Computed values

Hf4C3N (R-3m); PBEsol; formation energy -1.30 eV per atom